Computed values

r2SCAN ΔSCF on r2SCAN+rVV10 geometries run on hydroxylated (-111) surface of monoclinic HfO2 with 2.3 terminal and 2.3 bridging OH groups per nm², surface Hf atom (bonded to 6 O, and to F of the adsorbate; 1.6 Å below the adsorbate-free surface's top heavy atom; one of 2 alike) beside intact adsorbed WF6, coverage 0.76 per nm² (remark: its lab check passed, but had no case like this; less sure for a transition metal in a compound) finished: core-level Hf 4f7/2 binding-energy shift (relative to the substrate's own line) = 0.30 eV, initial-state part of the Hf 4f7/2 shift (relative to the substrate's own line) = 0.10 eV, final-state (screening) part of the Hf 4f7/2 shift (relative to the substrate's own line) = 0.20 eV
PBEsol ΔSCF on r2SCAN+rVV10 geometries run on Si(100)-(2×1) with the dangling bond of every dimer atom saturated by one Cl, Hf atom (in Br3Hf; bonded to 3 Br, and to Cl of the surface) of reacted HfBr4 (split into Br3ClHf (with Cl from the slab, with no bond to the surface) and Br (on Si)), coverage 0.85 per nm² (remark: not checked against measurements; other products may be lower; less sure for a transition metal in a compound) finished: core-level Hf 4f7/2 binding-energy shift (relative to Hf bonded to 4 Br in gaseous HfBr4) = -1.00 eV
HSE06 ΔSCF on r2SCAN+rVV10 geometries run on silanol-terminated SiO2 (α-cristobalite, (101) face) with 4.9 single ≡Si–OH sites per nm², Hf atom (in Cl3H2HfO3Ti; bonded to 3 O, and to 2 O of the surface) of the adsorbed product of the step Hf-O-H* + TiCl4 → Hf-O-TiCl3* + HCl (earlier: HfCl4 binds at O-H and loses Cl as HCl, then H2O replaces the grafted group's Cl with OH, releasing HCl (three times)), coverage 0.61 per nm² (remark: not checked against measurements; the product may have lower forms; less sure for a transition metal in a compound) finished: core-level Hf 4f7/2 binding-energy shift (relative to Hf bonded to 4 Cl in gaseous HfCl4) = -1.07 eV
RPBE ΔSCF on r2SCAN+rVV10 geometries run on Ir(111)-(2×2)-O (θ = 1/4, fcc sites), Hf atom (bonded to 4 Cl, and to O of the surface) of intact adsorbed HfCl4, coverage 0.98 per nm² (remark: not checked against measurements; less sure for a transition metal in a compound) finished: core-level Hf 4f7/2 binding-energy shift (relative to Hf bonded to 4 Cl in gaseous HfCl4, after adding the adsorbate-free surface's work function) = -2.43 eV